DFT results

Ti₄SiBi₂ in I4/mcm, (101) slab, 6.6 Å thick film by r2SCAN meta-GGA → mean distance to the nearest neighbour 2.596 Å, distance between the film's outermost nuclei 5.704 Å, shortest distance between two atoms 2.481 Å
HfNb₃Mo₂N₆ in P3m1 by r2SCAN-L → density of states within about 0.4 eV of the Fermi level 0.403 states/eV per atom
half-Heusler NbIrGe, neutral germanium antisite on the niobium site, relative to the pure elements, supercell of 24 atoms by PET-OMat-S (machine-learned potential) → defect formation energy 1.28 eV
TiAlN in I-4m2, (100) surface, 6.2 Å film by HSEsol (remark: doubtful: it includes the strain energy of another functional's geometry) → surface energy 1.33 J/m²
Ag₂La₄HgSn in Pmmm, silver-site cadmium (site 2 of 2), dopant: Cd, 25% by HSE06 hybrid DFT → density of states within about 0.4 eV of the Fermi level 0.788 states/eV per atom
NaLiZnTe₂ in P3m1, (11-20) slab, 6.6 Å thick film by r2SCAN meta-GGA → electron affinity 2.90 eV
La₂CN₃Cl in Cmmm, chlorine-site selenium, substitution level 1/4 by DFT-LDA (remark: doubtful) → net spin moment of the cell 0.003 μB, largest spin moment on one atom 0.000 μB
NiAu₂ in I4/mmm, (110) slab, 6.0 Å thick film by MACE-MPA-0 (machine-learned potential) → surface energy 1.15 J/m²
Fe₄RhPd₄ in I4/mmm, (110) slab, 11.2 Å thick film by r2SCAN meta-GGA → density of states within about 0.2 eV of the Fermi level 0.653 states/eV per atom, spin polarisation near the Fermi level -53.63 %, largest spin moment on one atom 3.431 μB
Mo₂PtC in P-3m1, (10-10) slab, 5.0 Å thick film by HSE12s → theoretical band gap 0.00 eV
ScZrAl in I4mm, zirconium-site hafnium, substitution level 1/9 by HSE06 hybrid DFT → density of states within about 0.4 eV of the Fermi level 0.542 states/eV per atom
HfWSi, (100) slab, roughly 10 Å in thickness, outermost Hf sites occupied by Ta by DFT-LDA → work function 3.44 eV
Hf8Ru2CoRh in I4/mmm by MVS → density of states within about 0.4 eV of the Fermi level 0.789 states/eV per atom, spin polarisation near the Fermi level -4.24 %, largest spin moment on one atom 1.384 μB
In₂GaP₂As in Cm by r2SCAN meta-GGA → lattice constant a 17.97 Å, lattice constant b 4.111 Å, lattice constant c 8.235 Å
TaNbO₅ in P2₁/m, (010) slab, 7.7 Å thick film by SevenNet-l3i5 (machine-learned potential) → surface energy 0.63 J/m²
TiPd4Ni3Ge4 in P-42m, (001) surface, 19.2 Å film by HSE06 hybrid DFT → net moment 0.20 μB per atom
Fe₁₁Si₅ in Pm-3m, iron-site tin (next to 8 Fe), dopant: Sn, 9.09% by DFT-LDA → density of states within about 0.4 eV of the Fermi level 0.672 states/eV per atom, spin polarisation near the Fermi level 28.40 %, net spin moment of the cell 8.407 μB, largest spin moment on one atom 2.834 μB
Na2ZnSnS4 in I-42m by MACE-MPA-0+D3(BJ) (machine-learned potential) → elastic constant C44 1.49 GPa, highest zone-centre vibration of the computed cell 324.3 cm⁻¹, Poisson's ratio (Hill average) 0.429
ordered Ta₀.₁Nb₀.₉ in P4/mmm, (101) slab, 6.4 Å thick film by HSE06 hybrid DFT (remark: doubtful: it includes the strain energy of another functional's geometry) → surface energy 2.61 J/m²
Ir₂AuTe₄ in Fd-3m by DFT (PBEsol) → density of states within about 0.4 eV of the Fermi level 0.374 states/eV per atom
Pt₃TiTeSe₇ in Cm, 2D sheet, 2-layer-thick film by optB88-vdW (remark: doubtful) → electron affinity 5.32 eV
HfCoSi in I4/mmm, (100) slab, 9.2 Å thick film by mBEEF → work function 4.21 eV
ZrTiN2 in P3m1, C substituting for N (site 2 of 6), 16.7% C by DFT (PBEsol) → density of states within about 0.4 eV of the Fermi level 0.339 states/eV per atom
BaIr₂Sn₂ in Fddd, (010) slab, 5.8 Å thick film by r2SCAN meta-GGA → surface energy 1.02 J/m²
LaPd₅Al₂ in I4/mmm, neutral aluminum-site vacancy, relative to the pure elements, supercell of 32 atoms by r2SCAN meta-GGA (remark: doubtful) → defect formation energy 2.46 eV
Ba₂SrRuO₅ in Immm by PBEsol+DMFT → theoretical band gap 0.00 eV
In₄Ga₂P₃As₃ in Pm, neutral gallium antisite on the indium site (site 1 of 4), relative to the pure elements, supercell of 24 atoms by r2SCAN meta-GGA → defect formation energy -0.17 eV
Zr₅Ti₂N₇ in R-3m by r2SCAN+SOC (remark: doubtful: it includes the strain energy of another functional's geometry) → energy of formation -1.91 eV per atom
CrRh₂Te₄ in C2/m, (001) slab, 11.8 Å thick film by HSE06 hybrid DFT → net moment 0.48 μB per atom
RhCo₂NiAl₄ in R-3m by DFT (PBEsol) → bulk modulus 188 GPa
ordered Hf₀.₂Ti₀.₈Zn in P4/mmm by r2SCAN meta-GGA → lattice constant a 3.151 Å, lattice constant c 15.81 Å, density 7.373 g/cm³, mean distance to the nearest neighbour 2.717 Å, mean distance from Ti to its 8 nearest neighbours 2.706 Å
LuAgSn in P6₃mc, (10-10) slab, 8.0 Å thick film by MACE-MPA-0 (machine-learned potential) → surface energy 1.01 J/m²